r²SCAN run on Ga4 Ir1 Sr2 Zn3 (P-4m2, No. 115), 193Ir Mössbauer parameters finished: isomer shift at Ir nuclei with respect to a metallic Ir absorber = 0.31 mm/s
r²SCAN run on Ga2 Hf2 Ir1 (P4/mnc, No. 128), 193Ir Mössbauer parameters finished: isomer shift at Ir nuclei with respect to a metallic Ir absorber = -0.15 mm/s
r²SCAN+rVV10 run on Ba2 Bi1 Ir1 N1 (P4/mmm, No. 123), 193Ir Mössbauer parameters finished: isomer shift at Ir nuclei with respect to a metallic Ir absorber = 1.98 mm/s
r²SCAN run on Ir1 Nb2 Ta1 (Ama2, No. 40), 193Ir Mössbauer parameters finished: isomer shift at Ir nuclei with respect to a metallic Ir absorber = 1.56 mm/s